First-principles data

At the DFT (PBEsol) level, Al substituting for Pb in rock-salt PbTe in Fm-3m (1 in 16) (remark: doubtful) shows a substitution energy of 0.86 eV.
At the PET-MAD-S 1.6 (machine-learned potential) level, monoclinic Al5GaP3As3 in Cm shows an energy of formation of -0.63 eV per atom.